DFT results

Within rev-vdW-DF2//r2SCAN+rVV10, the etch step (*Si)Si(OH)3 + H2O2(g) → *Si(OH) + Si(OH)4(g) (H2O2 breaking the last Si-Si back bond; once the site has reacted with 2 H2O) on Si(100)-(2×1), with one H on each dimer atom (1.18 nm² cell) (remark: not checked against measurements) is found to have an adsorption energy before reaction (negative if bound) of -0.47 eV, a reaction energy (from the separated reactants to the separated products) of -4.84 eV, a reaction energy (from the separated reactants to the adsorbed products, before desorption) of -5.46 eV and a desorption energy of the gaseous product of 0.62 eV. The reaction H2S(g) → SH* + H* (dissociative adsorption) at two bonded surface atoms (bare Ge and bare Ge) on H-terminated Ge(110) except at the reaction site (surface supercell of 1.36 nm²) was studied in r2SCAN+rVV10 (remark: not checked against measurements), where its adsorption energy before reaction (negative if bound) equals -0.72 eV and its reaction energy (from the separated reactants to the product) equals -1.86 eV. The ligand transfer F* + Sn(acac)2 → acac* + SnF(acac), which hands acac to a top Si atom (originally bonded to 3 N and 1 F) on β-Si3N4(0001) with 6.0 F and 6.0 NH per nm² (1.50 nm² cell) was studied in RPBE//r2SCAN+rVV10 (remark: not checked against measurements), where its adsorption energy before reaction (negative if bound) equals 0.44 eV, its reaction energy (from the separated reactants to the adsorbed products, before desorption) equals 1.63 eV and its reaction energy (from the separated reactants to the separated products, in the surface's lowest form found) equals 0.82 eV. Within rev-vdW-DF2//r2SCAN+rVV10, the etch step CCl4(g) → CCl (on 3 Ru) + 3 Cl (each on 2 Ru) (CCl4 breaking its C-Cl bond) on bare Ru(10-10) (0.92 nm² cell) (remark: not checked against measurements; its electronic state is in doubt; r2SCAN+rVV10's magnetism here may be an artefact) is found to have an adsorption energy before reaction (negative if bound) of -1.37 eV and a reaction energy (from the separated reactants to the product) of -7.99 eV. The reaction O-H* + SiPh(OMe)3 → O-SiPh(OMe)2* + MeOH (first ligand exchange) on hydroxylated α-Al2O3(0001) surface (15.3 bridging OH nm⁻²) (surface supercell of 1.37 nm²) was studied in HSE06-D3(BJ)//r2SCAN+rVV10 (remark: not checked against measurements), where its adsorption energy before reaction (negative if bound) equals -1.26 eV, its reaction energy (from the separated reactants to the separated products) equals -0.76 eV, its reaction energy (from the separated reactants to the separated products, at the best site found) equals -0.95 eV, its reaction energy (from the separated reactants to the adsorbed products, before desorption) equals -1.53 eV and its desorption energy of the gaseous product equals 0.78 eV. Within ωB97M-V//r2SCAN+rVV10, the reaction O-SiHMe2* + H2O → O-SiMe2(OH)* + H2 (co-reactant's ligand exchange; following O-H* + SiH2Me2 → O-SiHMe2* + H2; the grafted Si is bonded to one O of the surface) on a-SiO2 surface, OH coverage 4.1 nm⁻² (surface supercell of 1.45 nm²) (remark: not checked against measurements; one patch of a glass that a learned potential made) is found to have an adsorption energy before reaction (negative if bound) of -0.50 eV, a reaction energy (from the separated reactants to the separated products) of -1.26 eV, a reaction energy (from the separated reactants to the separated products, at the best site found) of -1.34 eV, a reaction energy (from the separated reactants to the adsorbed products, before desorption) of -1.31 eV and a desorption energy of the gaseous product of 0.05 eV. The etch step *NH + HCl(g) → Cl (on 1 Zr) + *NH-H (HCl splitting its H-Cl bond; once the site has reacted with 1 HCl) on unpassivated ZrN(100) surface (cell area 1.36 nm²) was studied in RPBE//r2SCAN+rVV10 (remark: not checked against measurements; its electronic state is in doubt), where its adsorption energy before reaction (negative if bound) equals -0.20 eV. The reaction SiH2Cl2(g) → SiHCl2* + H* (dissociative adsorption; SiHCl2 goes to the Ge atom and H to the Si atom) at two bonded surface atoms (bare Si and bare Ge) on otherwise H-covered Si(110) (1.25 nm² cell) was studied in HSE06-D3(BJ)//r2SCAN+rVV10 with a CCSD(T) cluster correction (remark: not checked against measurements), where its adsorption energy before reaction (negative if bound) equals -0.43 eV and its reaction energy (from the separated reactants to the product) equals -2.26 eV.